Q: What does r2SCAN+rVV10 give for Sr2GeTe2S2 in P21/m?
A: The hole mass (along b) is 0.29 m_e, the hole mass (at 11° from c) is 0.94 m_e and the hole mass (at 11° from the normal to the bc plane) is 0.98 m_e.